Calculated properties

Compound; Symmetry; Case; Functional; Remark; Result
Os6AlSi; P4/mmm; on the lattice of Ni6AlSi; r2SCAN+rVV10; -; D(E) averaged from about 0.2 eV below to about 0.2 eV above EF 1.019 states/eV per atom
indium gold antimonide InAu2Sb; R-3m; +1.6% uniaxial strain along [1-100]; DFT-HSE06; -; "D(E) averaged from about 0.2 eV below to about 0.2 eV above EF 0.389 states/eV per atom; mean carrier speed at the Fermi energy 12.15 10⁵ m/s; energy difference ΔE with respect to the unstrained lattice -0.254 meV atom⁻¹; uniaxial normal stress (compression negative) -0.054 GPa"
AuGeTe4; C2/m; -2.4% biaxial strain in the (010) plane; BEEF-vdW; -; "D(E) averaged from about 0.2 eV below to about 0.2 eV above EF 0.572 states/eV per atom; energy difference ΔE with respect to the unstrained lattice 4.072 meV atom⁻¹; direction-averaged in-plane stress σip (positive for tension) -0.849 GPa"
TiNbAgAl5; P4/mmm; -; DFT (LDA); -; D(E) averaged from about 0.2 eV below to about 0.2 eV above EF 0.779 states/eV per atom
intermetallic Ti5CuAl4; P4/mmm; -; DFT-r2SCAN; -; D(E) averaged from about 0.2 eV below to about 0.2 eV above EF 0.769 states/eV per atom
intermetallic Co2NiAl3; C2/m; -4.5% biaxial strain in the (001) plane; DFT-PBEsol; -; "D(E) averaged from about 0.2 eV below to about 0.2 eV above EF 0.462 states/eV per atom; energy difference ΔE with respect to the unstrained lattice 44.64 meV atom⁻¹; direction-averaged in-plane stress σip (positive for tension) -13.90 GPa"
intermetallic ScIrCoIn; F-43m; -; DFT-HSE06; -; D(E) averaged from about 0.2 eV below to about 0.2 eV above EF 0.144 states/eV per atom
Ga2AlAsSb2; P3m1; +2.25% uniaxial strain along [0001], other dimensions held; BEEF-vdW; -; "D(E) averaged from about 0.2 eV below to about 0.2 eV above EF 0.044 states/eV per atom; energy difference ΔE with respect to the unstrained lattice 4.211 meV atom⁻¹; uniaxial normal stress (compression negative) 2.156 GPa"
La3FeSn; P4mm; -; DFT-HSE06; -; D(E) averaged from about 0.2 eV below to about 0.2 eV above EF 0.400 states/eV per atom
niobium gallium carbide Nb2GaC; R3m; -; DFT-PBEsol; -; "D(E) averaged from about 0.2 eV below to about 0.2 eV above EF 0.387 states/eV per atom; mean carrier speed at the Fermi energy 4.826 10⁵ m/s; directionally averaged bare plasma frequency 4.603 eV; intraband plasma energy for polarisation parallel to the basal plane 5.385 eV; intraband plasma frequency ωp (E ∥ c) 2.358 eV; direction-averaged ρλ 13.21 10⁻¹⁶ Ω m²"
hafnium carbide Hf5C; R-3m; -; r2SCAN+D3(BJ); -; D(E) averaged from about 0.2 eV below to about 0.2 eV above EF 0.880 states/eV per atom
intermetallic NbAu; Cmme; -; LAK; -; "D(E) averaged from about 0.2 eV below to about 0.2 eV above EF 0.628 states/eV per atom; mean carrier speed at the Fermi energy 5.218 10⁵ m/s"
barium silicide Ba3Si5; P-62m; -; DFT-r2SCAN; -; D(E) averaged from about 0.2 eV below to about 0.2 eV above EF 0.329 states/eV per atom
SnHfS2Se2; C2; on the lattice of SnPtS2Se2; DFT-PBEsol; -; D(E) averaged from about 0.2 eV below to about 0.2 eV above EF 0.607 states/eV per atom
In4GaPSb4; R3m; -; DFT-PBEsol; -; D(E) averaged from about 0.2 eV below to about 0.2 eV above EF 0.092 states/eV per atom
platinum thallium fluoride PtTlF6; C2/m; -; optB88-vdW; -; D(E) averaged from about 0.2 eV below to about 0.2 eV above EF 0.276 states/eV per atom
NaCl-type ZnSe; -; -; mBEEF; -; "D(E) averaged from about 0.2 eV below to about 0.2 eV above EF 0.284 states/eV per atom; mean carrier speed at the Fermi energy 3.961 10⁵ m/s"
intermetallic Y3In2Al; P4/mmm; -; rev-vdW-DF2; -; D(E) averaged from about 0.2 eV below to about 0.2 eV above EF 0.638 states/eV per atom
intermetallic TiRu2AgAl2; Cmmm; on the lattice of TiRu2RhAl2; DFT-PBEsol; -; "D(E) averaged from about 0.2 eV below to about 0.2 eV above EF 0.547 states/eV per atom; directionally averaged bare plasma frequency 4.399 eV; direction-averaged ρλ 11.39 10⁻¹⁶ Ω m²"
intermetallic MgPt6Zn; Fm-3m; -; DFT (LDA); doubtful; D(E) averaged from about 0.2 eV below to about 0.2 eV above EF 0.866 states/eV per atom
intermetallic W2MoCr; Fm-3m; on the lattice of V2MoCr; PBEsol+SOC; -; "D(E) averaged from about 0.2 eV below to about 0.2 eV above EF 0.449 states/eV per atom; largest single-site spin moment (m_max) 0.000 μB"
LaY2TiO; P4/mmm; on the lattice of LaY2ZrO; DFT-HSE06; -; "D(E) averaged from about 0.2 eV below to about 0.2 eV above EF 0.742 states/eV per atom; spin polarization near EF -22.45 %; largest single-site spin moment (m_max) 2.016 μB"
TiNi2Si2; I4/mmm; -; DFT-r2SCAN; -; D(E) averaged from about 0.2 eV below to about 0.2 eV above EF 0.731 states/eV per atom
scandium platinum phosphide ScPt5P; P4/mmm; -; OFR2; -; D(E) averaged from about 0.2 eV below to about 0.2 eV above EF 0.206 states/eV per atom
intermetallic Pd2InAl; P4/mmm; -; N12; -; "D(E) averaged from about 0.2 eV below to about 0.2 eV above EF 0.335 states/eV per atom; directionally averaged bare plasma frequency 7.357 eV; intraband plasma energy for polarisation parallel to the basal plane 7.663 eV; intraband plasma frequency ωp (E ∥ c) 6.703 eV; direction-averaged ρλ 9.294 10⁻¹⁶ Ω m²; bulk resistivity × MFP, basal plane 8.493 10⁻¹⁶ Ω m²"
V2Ni2PtPd; Pmm2; -1% biaxial strain in the (100) plane; OFR2; -; "D(E) averaged from about 0.2 eV below to about 0.2 eV above EF 0.831 states/eV per atom; energy difference ΔE with respect to the unstrained lattice 3.298 meV atom⁻¹; direction-averaged in-plane stress σip (positive for tension) -4.130 GPa"
intermetallic TaNbPt2; C2/m; +2.4% biaxial strain in the (001) plane; DFT-PBEsol; -; "D(E) averaged from about 0.2 eV below to about 0.2 eV above EF 0.846 states/eV per atom; energy difference ΔE with respect to the unstrained lattice 26.71 meV atom⁻¹; direction-averaged in-plane stress σip (positive for tension) 10.54 GPa"
TaNb4; I4/mmm; -; r2SCAN+SOC; -; D(E) averaged from about 0.2 eV below to about 0.2 eV above EF 1.416 states/eV per atom
indium gold arsenide InAuAs2; P2/m; -; optB88-vdW; -; D(E) averaged from about 0.2 eV below to about 0.2 eV above EF 0.410 states/eV per atom
intermetallic NiCu3Al4; P4/mmm; -; DFT-HSE06; -; D(E) averaged from about 0.2 eV below to about 0.2 eV above EF 0.164 states/eV per atom
γ-FeSi2; -; +1% biaxial strain in the (111) plane, other dimensions held; DFT-HSE06; -; "D(E) averaged from about 0.2 eV below to about 0.2 eV above EF 0.686 states/eV per atom; mean carrier speed at the Fermi energy 5.339 10⁵ m/s; energy difference ΔE with respect to the unstrained lattice 3.085 meV atom⁻¹; direction-averaged in-plane stress σip (positive for tension) 3.828 GPa"
intermetallic V3In; Pm-3n; at 6 GPa; r2SCAN+SOC; -; D(E) averaged from about 0.2 eV below to about 0.2 eV above EF 1.751 states/eV per atom